Simulation summary

[r²SCAN] GeAs4STe6 [P-3m1, no. 164] (remark: doubtful: it includes the strain energy of another functional's geometry): energy of formation = 0.01 eV per atom
[PET-MAD-S 1.6 (machine-learned potential)] Cs2SrCaCl6 [Fm-3m, no. 225]: energy of formation = -2.64 eV per atom
[r²SCAN] CaAg2Sn3 [P6/mmm]: energy of formation = -0.09 eV per atom
[SG4] SrPdIn [C2/m] (remark: doubtful: it includes the strain energy of another functional's geometry): energy of formation = -0.56 eV per atom
[GGA-PBEsol] LaLuS2 [P4/mmm, no. 123]: energy of formation = -2.01 eV per atom
[GGA-PBEsol] Ir2RhAl3 [Cmmm, no. 65]: energy of formation = -0.98 eV per atom
[r²SCAN] W3Ge2Si4 [C222, no. 21]: energy of formation = -0.06 eV per atom
[TPSS] InGa2AlSbP3 [Pm, no. 6] (remark: doubtful: it includes the strain energy of another functional's geometry): energy of formation = -0.30 eV per atom